Calculated properties

Calculations on the (0001) surface of Mg2Pt3O8 (space group R-3m) (9.7 Å film) with MACE-MPA-0+D3(BJ) (machine-learned potential) yield a specific surface energy of 0.98 J/m².

Calculations on the (11-20) MoP surface (space group P-6m2) (4.9 Å film) with PET-OMAD-S (machine-learned potential) yield a specific surface energy of 2.46 J/m².

Calculations on the (11-20) surface of CrMo3C2N2 (space group P-6m2) (7.1 Å film) with PBE (remark: doubtful: it includes the strain energy of another functional's geometry) yield a specific surface energy of 2.73 J/m².

With PBEsol, we obtain for the (100) surface of beta-Ga2O3 (space group C2/m) (17.9 Å film) a specific surface energy of 0.59 J/m².

Calculations on the (11-20) InB3P2Sb2 surface (space group R3m) (9.3 Å film) with optB86b-vdW (remark: doubtful: it includes the strain energy of another functional's geometry) yield a specific surface energy of 0.76 J/m².

Calculations on the (11-20) AgCrSe2 surface (space group R3m) (7.5 Å film) with PET-OMat-S (machine-learned potential) yield a specific surface energy of 0.41 J/m².

Calculations on the (110) WAlAs surface (space group I4mm) (7.0 Å film) with PBE (remark: doubtful: it includes the strain energy of another functional's geometry) yield a specific surface energy of 1.73 J/m².

Calculations on the (11-20) ScAuGe surface (space group P6_3mc) (8.7 Å film) with PBE yield a specific surface energy of 1.24 J/m².

Calculations on the (100) surface of GaAl4As5 (space group I-4) (9.0 Å film) with PET-MAD-S 1.6+D3(BJ) (machine-learned potential) yield a specific surface energy of 1.56 J/m².

With r2SCAN, we obtain for the (010) CoCuSi2 surface (space group Pmc2_1) (11.3 Å film) (remark: doubtful: it includes the strain energy of another functional's geometry) a specific surface energy of 1.82 J/m².

Calculations on the (11-20) TaPbS2 surface (space group P6_3/mmc) (8.2 Å film) with LDA yield a specific surface energy of 1.37 J/m².

Calculations on the (001) surface of In (space group I4/mmm) (9.0 Å film) with PET-OMAD-S (machine-learned potential) (remark: doubtful) yield a specific surface energy of 0.45 J/m². When In (I4/mmm) is measured, the mean surface energy is 0.63 J/m² (generally measured just below melting point).

With CHGNet 0.3.0 (machine-learned potential), we obtain for the (100) TaVO4 surface (space group Cmmm) (9.8 Å film) a specific surface energy of 0.98 J/m².

Calculations on the (0001) β-MoSi2 surface (11.0 Å film) with SCAN (remark: doubtful: it includes the strain energy of another functional's geometry) yield a specific surface energy of 2.24 J/m².

Calculations on the (110) surface of α-CsCl (space group Pm-3m) (14.1 Å film) with PET-OMAD-S (machine-learned potential) yield a specific surface energy of 0.16 J/m².

Calculations on the (100) YFe2Si2 surface (space group I4/mmm) (3.9 Å film) with PBEsol (remark: doubtful) yield a specific surface energy of 2.43 J/m².

With r²SCAN+rVV10, we obtain for the (110) thortveitite-type Cd2As2O7 surface (space group C2/m) (5.5 Å film) (remark: doubtful: it includes the strain energy of another functional's geometry) a specific surface energy of 0.81 J/m².

Calculations on the (0001) surface plane of quartz (SiO2) (space group P3_221) (7.3 Å film) with SevenNet-0 (machine-learned potential) yield a specific surface energy of 2.21 J/m². Experiment gives SiO2 (quartz, P3121) a mean surface energy of 0.78 J/m² (powder).

With PET-MAD-S 1.6 (machine-learned potential), we obtain for the (11-20) MgZn2Te3 surface (space group P3m1) (6.5 Å film) a specific surface energy of 0.38 J/m².

With r2SCAN, we obtain for the (10-10) HfSiO4 surface (space group P6_3mc) (5.1 Å film) a specific surface energy of 0.47 J/m².

Calculations on the (100) ordered Ti0.5Zr0.5 surface (space group Pmmn) (6.1 Å film) with PET-MAD-S 1.6 (machine-learned potential) yield a specific surface energy of 1.89 J/m².

With r2SCAN, we obtain for the (001) ordered Hf0.5Zr0.5O2 surface (space group P2_1) (10.5 Å film) (remark: doubtful: it includes the strain energy of another functional's geometry) a specific surface energy of 2.80 J/m².

Calculations on the (11-20) surface of CoAg (space group P-6m2) (9.5 Å film) with PBE yield a specific surface energy of 0.84 J/m².

Calculations on the (110) surface of zinc-blende AlP (space group F-43m) (13.6 Å film) with PBEsol (remark: doubtful: it includes the strain energy of another functional's geometry) yield a specific surface energy of 0.99 J/m².